First-principles data

formula & space group & case & functional & remark & result \\
\hline
Ru & Fm-3m, no. 225 & B interstitial at the (111) intrinsic stacking fault, referenced to its energetically preferred bulk position & PBEsol on rescaled r2SCAN geometries (VASP) & not checked against measurements & E$_{seg}$ (2.3 Å from the fault midplane, coordinated by 6 Ru) 0.912 eV; E$_{seg}$ (4.3 Å from the fault midplane, coordinated by 6 Ru) 0.072 eV \\
am-InGaZnO$_{4}$ & - & O atom (bonded to 2 In and 2 Zn at 2.03 to 2.22 Å), defect-free, melt-quenched sample 5 & HSE06 on r2SCAN geometries & such values missed their lab check; a learned potential made the glass & ¹⁷O C_Q 2.07 MHz \\
α-cristobalite SiO2(101) with 4.9 F per nm² & - & etch step (*O)SiF3 + HF(g) + HF(g) → *OH + HF(g) + SiF4(g) (HF breaking the last Si-O back bond, with a second HF as the proton's relay; once the site has reacted with 2 HF), 1.63 nm² cell & HSE06-D3(BJ)//r2SCAN+rVV10 with a ωB97M-V cluster correction & r2SCAN+rVV10 missed its lab check on barriers & E$_{TS}$ (relative to separated reactants) 0.58 eV; E$_{a}$,rev (from adsorbed products) 1.26 eV \\
Si(100)-(2×1) with 0.5 ML NH$_{2}$ and 0.5 ML H, one of each per dimer, every NH$_{2}$ on the same side of the dimer row & - & reaction N-H* + SiMe3(NMe2) → N-SiMe3* + HNMe2 (first ligand exchange), 1.18 nm² surface cell & r2SCAN+rVV10 & this method missed its lab check on barriers & activation barrier relative to the adsorbed state 1.22 eV; TS energy vs. separated reactants 0.71 eV; E$_{a}$,rev (from adsorbed products) 1.46 eV; effective energy barrier including the desorption step (largest climb from any state to any later state) 1.22 eV \\